Simulation summary

## trigonal MnTiTe₄ [P-3m1, no. 164], under 1.5 GPa pressure
r2SCAN+rVV10 results
volume change: -4.427 %

## hexagonal CuIn [P6₃/mmc, no. 194], under 5 GPa pressure
r²SCAN results
volume change: -5.128 %

## Li2HgBr4 [I-42m], at 0.5 GPa
r²SCAN results
volume change: -3.548 %

## tetragonal Ga₂CuRh₄Cr [P4/mmm, no. 123], under 10 GPa pressure
r²SCAN results
volume change: -4.136 %

## trigonal WZrS₂Te₂ [P3m1, no. 156], under 6 GPa pressure
r2SCAN+rVV10 results
volume change: -10.34 %

## tetragonal ordered Ge₀.₇₅Si₀.₂₅ [P-4m2, no. 115], under 8 GPa pressure
GGA-PBEsol results
volume change: -8.292 %

## tetragonal ordered GeAs₀.₂₅P₀.₇₅ [I4mm, no. 107], under 6 GPa pressure
r²SCAN results
volume change: -6.267 %

## trigonal AlGaNAs [P3m1, no. 156], under 3 GPa pressure
r²SCAN results
volume change: -2.792 %

## rhombohedral ordered Si₂.₅Ge₁.₅C [R3m, no. 160], under 6 GPa pressure
r²SCAN results
volume change: -5.286 %

## tetragonal Rh₂SrB₂N [I4/mmm, no. 139], under 2.5 GPa pressure
r²SCAN results
volume change: -1.291 %

## rhombohedral Cu₃Ir₄ [R3, no. 146], under 5 GPa pressure
r²SCAN results
volume change: -1.764 %

## rhombohedral HfS₂ [R-3m, no. 166], under 1.5 GPa pressure
HSE06+D3 results
volume change: -5.397 %